At the r²SCAN+D3(BJ) level, I6TiV [P-31m] (on the lattice of ZrVI6) shows a lowest zone-center optical phonon frequency (negative if imaginary) of -66.23 cm⁻¹.